TiHfCN [Cm, No. 8], +1.5% uniaxial strain along [010] by r²SCAN → density of states within about 0.4 eV of the Fermi level 0.274 states/eV per atom
TiNb2N3 [P4/mmm], on the lattice of HfNb2N3 by revPBE → density of states within about 0.4 eV of the Fermi level 0.522 states/eV per atom
Nb₃HfO₈ [Imm2, No. 44] by r²SCAN → density of states within about 0.4 eV of the Fermi level 0.257 states/eV per atom, energy relative to the Cmmm order -49.26 meV/atom
RuCu₉Al₂ [P-3m1, No. 164] by GGA-PBEsol → density of states within about 0.4 eV of the Fermi level 0.476 states/eV per atom
Fe3AlH [Pm-3m], spins ferromagnetic by PW91 → density of states within about 0.4 eV of the Fermi level 0.740 states/eV per atom, spin polarisation near the Fermi level -63.26 %, largest spin moment on one atom 2.086 μB
Si₇Ge₃Sn₄ [R3m, No. 160], at 4.5 GPa by r²SCAN → density of states within about 0.4 eV of the Fermi level 0.102 states/eV per atom
PdCo [P-3m1, No. 164] by GGA-PBEsol (remark: not the ground state) → density of states within about 0.4 eV of the Fermi level 1.059 states/eV per atom, largest spin moment on one atom 1.864 μB; vs measured: PdCo (phase not stated): ordered moment = 2 μB (for Co, neutron diffraction)
WTa₅N₆ [C2/m, No. 12] by GGA-PBE → density of states within about 0.4 eV of the Fermi level 0.302 states/eV per atom
ordered Sn₀.₇₅Si₁.₂₅GeC [P3m1, No. 156], at 5 GPa by WC → density of states within about 0.4 eV of the Fermi level 0.167 states/eV per atom
Zr₂NbAl₉ [C2/m, No. 12] by GGA-PBE → density of states within about 0.4 eV of the Fermi level 0.306 states/eV per atom
FeCo₅Pt₆ [Cmmm, No. 65] by GGA-PBE → density of states within about 0.4 eV of the Fermi level 1.134 states/eV per atom, spin polarisation near the Fermi level -58.00 %, largest spin moment on one atom 2.980 μB
TaSi₃C₄ [P3m1, No. 156], -3% uniaxial strain along [11-20] by r²SCAN → density of states within about 0.4 eV of the Fermi level 0.136 states/eV per atom, energy relative to the unstrained cell 13.63 meV/atom, uniaxial stress, positive in tension -13.24 GPa
tungsten trisulphide [P6/mmm, No. 191] by r2SCAN+rVV10 → density of states within about 0.4 eV of the Fermi level 0.484 states/eV per atom
As₂AlB₃N₆ [P3m1, No. 156], at 2 GPa by rev-vdW-DF2 → density of states within about 0.4 eV of the Fermi level 0.193 states/eV per atom
TiV2MoN4 [P-3m1], P-3m1 order with 9% unlike pairs by GGA-PBEsol → density of states within about 0.4 eV of the Fermi level 0.426 states/eV per atom, energy relative to the P3m1 order with 9% unlike pairs 4.174 meV/atom
NbWMo₂Se₈ [P-6m2, No. 187], +1.5% uniaxial strain along [1-100], other dimensions held by LDA → density of states within about 0.4 eV of the Fermi level 0.228 states/eV per atom
Co₃NiSi₈ [Cmmm, No. 65], -3% biaxial strain in the (001) plane by GGA-PBE → density of states within about 0.4 eV of the Fermi level 0.262 states/eV per atom
ordered W₀.₂₅Mo₀.₇₅N [P6₃mc, No. 186] by WC → density of states within about 0.4 eV of the Fermi level 0.394 states/eV per atom
Ru₄PdNi₃Si₄ [Pm, No. 6], +1% uniaxial strain along [010] by LAK → density of states within about 0.4 eV of the Fermi level 0.647 states/eV per atom
WReO₆ [Pmma, No. 51] by GGA-PBEsol → density of states within about 0.4 eV of the Fermi level 0.133 states/eV per atom
ordered TaWSe₃.₅Te₀.₅ [P1, No. 1] by revTPSS (remark: doubtful) → density of states within about 0.4 eV of the Fermi level 0.480 states/eV per atom
TiMo3Ge8 [Pm], -2% uniaxial strain along [100] by GGA-PBE → density of states within about 0.4 eV of the Fermi level 0.367 states/eV per atom
YBa₂Cu₃O₇ [Pmmm, No. 47], -4.5% biaxial strain in the (010) plane, other dimensions held by GGA-PBEsol → density of states within about 0.4 eV of the Fermi level 0.293 states/eV per atom, energy relative to the unstrained cell 54.76 meV/atom, mean in-plane stress, positive in tension -16.76 GPa
Al₃S₄ [Fd-3m, No. 227], +3.38% shear strain between [001] and [110] by vdW-DF-C09 → density of states within about 0.4 eV of the Fermi level 0.231 states/eV per atom, energy relative to the unstrained cell 1.826 meV/atom, shear stress 0.906 GPa
Ba₃TaSn₂O₉ [P4/mmm, No. 123], on the lattice of Ba3TaTi2O9 by GGA-PBE (remark: doubtful) → density of states within about 0.4 eV of the Fermi level 0.120 states/eV per atom
CaTi₂O₄ [Cmcm, No. 63] by GGA-PBE → density of states within about 0.4 eV of the Fermi level 0.415 states/eV per atom
Nb₅MoC₃As₃ [P3m1, No. 156] by GGA-PBEsol → density of states within about 0.4 eV of the Fermi level 0.562 states/eV per atom
Fe7Ge4 [P-6m2], +1% biaxial strain in the (11-20) plane, other dimensions held by GGA-PBE → density of states within about 0.4 eV of the Fermi level 0.836 states/eV per atom, spin polarisation near the Fermi level -32.16 %, largest spin moment on one atom 2.421 μB, energy relative to the unstrained cell 2.740 meV/atom, mean in-plane stress, positive in tension 3.140 GPa
ZrSi₅C₃Ge₃ [Pm, No. 6] by GGA-PBEsol → density of states within about 0.4 eV of the Fermi level 0.310 states/eV per atom
HfNb₇C₂N₆ [Pmm2, No. 25] by GGA-PBE → density of states within about 0.4 eV of the Fermi level 0.442 states/eV per atom
Si₅C₇ [Amm2, No. 38], at 1 GPa by LDA (remark: doubtful) → density of states within about 0.4 eV of the Fermi level 0.178 states/eV per atom
Ta₄NiAl₁₁ [C222, No. 21], -1% biaxial strain in the (001) plane by LDA → density of states within about 0.4 eV of the Fermi level 0.377 states/eV per atom, energy relative to the unstrained cell 3.621 meV/atom, mean in-plane stress, positive in tension -3.865 GPa